Calculated properties

amorphous WO3 with 4.1 OH/nm² (model of the native oxide on W), reaction O-H* + Ru(PhEt)(Et-chd) → O-Ru(PhEt)(Et-chd·H)* (Ru(PhEt)(Et-chd) = (1-ethyl-1,4-cyclohexadiene)(ethylbenzene)ruthenium), 1.46 nm² of surface per supercell; r2SCAN+rVV10 (remark: this method missed its lab check on barriers; a higher saddle may lie on the way; a lower path may exist; one patch of a glass that a learned potential made); saddle-point energy relative to the isolated reactants: 0.06 eV